[PBEsol] AgBaO2 [P4/mmm]: line resistivity at 8 nm linewidth and 300 K (square cross-section) = 19.3 μΩ·cm
[PBEsol] DyAlGe [Cmcm]: line resistivity at 8 nm linewidth and 300 K (square cross-section) = 32.9 μΩ·cm
[PBEsol] ZnLaC [C2/m]: line resistivity at 8 nm linewidth and 300 K (square cross-section) = 69.8 μΩ·cm
[PBEsol] CeMg2Si2-type Pd2BaAs2: line resistivity at 8 nm linewidth and 300 K (square cross-section) = 47.8 μΩ·cm
[PBEsol] Al3CuY3Si2 [P-62m]: line resistivity at 8 nm linewidth and 300 K (square cross-section) = 48.4 μΩ·cm
[PBEsol] MgSc3O [Pm-3m]: line resistivity at 8 nm linewidth and 300 K (square cross-section) = 49.4 μΩ·cm
[PBEsol] Nb2BC [Cmcm]: line resistivity at 8 nm linewidth and 300 K (square cross-section) = 33.8 μΩ·cm
[PBEsol] Ru3Sc3BP2 [P-62m]: line resistivity at 8 nm linewidth and 300 K (square cross-section) = 20.8 μΩ·cm
[PBEsol] alpha-ThSi2-type LaSi2 [I41/amd]: line resistivity at 8 nm linewidth and 300 K (square cross-section) = 33.3 μΩ·cm
[PBEsol] PbSc3S [Pnma]: line resistivity at 8 nm linewidth and 300 K (square cross-section) = 166.2 μΩ·cm
[PBEsol] LaZnAl [C2/m]: line resistivity at 8 nm linewidth and 300 K (square cross-section) = 66.9 μΩ·cm
[PBEsol] Zr2Y3N4 [C2/m]: line resistivity at 8 nm linewidth and 300 K (square cross-section) = 60.6 μΩ·cm
[PBEsol] Ru4Ti3Si [P4/mmm]: line resistivity at 8 nm linewidth and 300 K (square cross-section) = 46.9 μΩ·cm
[PBEsol] PdCa2Ge3 [P6/mmm]: line resistivity at 8 nm linewidth and 300 K (square cross-section) = 37.7 μΩ·cm
[PBEsol] Pt2RhGe [Fmmm]: line resistivity at 8 nm linewidth and 300 K (square cross-section) = 54.7 μΩ·cm
[PBEsol] Li3Cu2Zn4 [P-3m1]: line resistivity at 8 nm linewidth and 300 K (square cross-section) = 14.2 μΩ·cm
[PBEsol] aluminium diboride (AlB2) [P6/mmm]: line resistivity at 8 nm linewidth and 300 K (square cross-section) = 12.1 μΩ·cm
[PBEsol] TcAl [P4/nmm]: line resistivity at 8 nm linewidth and 300 K (square cross-section) = 69.1 μΩ·cm
[PBEsol] CaScPd2 [P4/mmm]: line resistivity at 8 nm linewidth and 300 K (square cross-section) = 14.3 μΩ·cm
[PBEsol] BiSc2O [P4/nmm]: line resistivity at 8 nm linewidth and 300 K (square cross-section) = 42.2 μΩ·cm
[PBEsol] CoLu2Ge6 [C2/m]: line resistivity at 8 nm linewidth and 300 K (square cross-section) = 57.6 μΩ·cm
[PBEsol] Rh6MgGeAs3 [P-6m2]: line resistivity at 8 nm linewidth and 300 K (square cross-section) = 82.5 μΩ·cm
[PBEsol] WRu3 [P63/mmc]: line resistivity at 8 nm linewidth and 300 K (square cross-section) = 19.7 μΩ·cm
[PBEsol] Ti2Ge3Si [Pmma]: line resistivity at 8 nm linewidth and 300 K (square cross-section) = 36.3 μΩ·cm